First-principles data

1. In$_{2}$GaP$_{3}$ (space group No. 44), [010] axis strained uniaxially by +1.6%: HSE06@PBE computed energy gap 1.54 eV
2. Os$_{2}$Si$_{3}$ (space group No. 60): PBE0@PBE computed energy gap 2.16 eV; vs experiment: band gap 2.3 eV (Ru2Si3 type, orthorhombic, 300 K, direct)
3. YTaO$_{4}$ (space group No. 115), at 12 gigapascals: PBE0@PBE computed energy gap 5.02 eV; vs experiment: YTaO4 (phase not stated) at ambient pressure: optical gap 5.0 eV (luminescence excitation spectrum)
4. HfSn$_{3}$O$_{8}$ (space group No. 21): PBE0@PBE computed energy gap 4.96 eV
5. VCo$_{2}$ (space group No. 164): GGA-PBE computed energy gap 0.00 eV
6. Ge$_{3}$HfF$_{10}$ (space group No. 47), constrained to the Sn$_{3}$HfF$_{10}$ lattice: HSE06@PBE computed energy gap 4.30 eV
7. WSnS3Se (space group P3m1), +2% biaxial strain in the (0001) plane, other dimensions held: r²SCAN+rVV10 computed energy gap 0.00 eV
8. NbOBrI, atomically thin sheet, +3% equibiaxial in-plane strain: GGA-PBE (remark: doubtful) computed energy gap 1.09 eV